At the BEEF-vdW against the same mixture relaxed again level, Ti2TaCN2 [I4/mmm] (compare: mixture) shows an energy in BEEF-vdW above the mixture of its competing phases of 39 meV per atom.